Formula & Space group & Case & Method & Remark & Result \\
\hline
TiNi4 & I4/m & - & vdW-DF3-opt2 & - & density of states within about 0.4 eV of the Fermi level 1.235 states/eV per atom \\
Be3Nb & R-3m & - & HISS & - & density of states within about 0.4 eV of the Fermi level 0.204 states/eV per atom \\
LaFeSi₃ & #107 & - & PBEsol & - & density of states within about 0.4 eV of the Fermi level 0.460 states/eV per atom \\
Sr₃PdP₄ & #71 & - & HSE06 & - & density of states within about 0.4 eV of the Fermi level 0.116 states/eV per atom \\
TaRuPt₂ & #123 & - & HSE06 & - & density of states within about 0.4 eV of the Fermi level 0.435 states/eV per atom \\
HfCoSi & P4/nmm & Ni substituting for Co, 1 in 8 & TM & - & density of states within about 0.4 eV of the Fermi level 0.623 states/eV per atom \\
Ca5Pd2 & P-1 & Zr substituting for Ca (4-fold site), 1 in 20 & MS-PBEl & - & density of states within about 0.4 eV of the Fermi level 0.678 states/eV per atom \\
PbSi₅Ge₆ & #156 & - & SG4 & - & density of states within about 0.4 eV of the Fermi level 0.180 states/eV per atom \\
MgPtAs & #216 & neutral As-on-Pt antisite, 48 atoms/cell & HSE06 & doubtful & density of states within about 0.4 eV of the Fermi level 0.308 states/eV per atom \\
Pd₅CuSn₂ & #55 & neutral missing Pd atom (site 1 of 3), 32 atoms/cell & PBEsol & - & density of states within about 0.4 eV of the Fermi level 0.364 states/eV per atom \\
inverse Heusler Fe2CoSi & F-43m & - & optB86b-vdW & - & density of states within about 0.4 eV of the Fermi level 0.597 states/eV per atom; spin polarisation near the Fermi level 1.62 %; largest spin moment on one atom 2.598 μB \\
TiNb2Ge2 & P4/mbm & neutral Ti vacancy, 30-atom cell & MS-PBEl & - & density of states within about 0.4 eV of the Fermi level 0.452 states/eV per atom \\
CaMgAgGa & F-43m & Au substituting for Ag, 1 in 8 & optB88-vdW & - & density of states within about 0.4 eV of the Fermi level 0.434 states/eV per atom \\
Sc₉Ni₃PtAu₅ & #8 & short dopant–dopant distance & r2SCAN+rVV10 & doubtful: the cells may differ in a second way, such as a distortion that only some of them made, so their differences needn't come from the stated change & density of states within about 0.4 eV of the Fermi level 0.637 states/eV per atom; interaction energy of the pair (negative for attraction) 0.051 eV \\
Ti₂AlN MAX phase & - & Co atom occupying an Al lattice site, site fraction 1/8 & HSE06 & - & density of states within about 0.4 eV of the Fermi level 0.325 states/eV per atom \\
Ti₃Ta₂NbRu₆ & #42 & vanadium atom occupying a Ti lattice site (site 3 of 3), site fraction 1/6 & r2SCAN & - & density of states within about 0.4 eV of the Fermi level 0.927 states/eV per atom; spin polarisation near the Fermi level 18.39 %; net spin moment of the cell 2.784 μB; largest spin moment on one atom 1.852 μB \\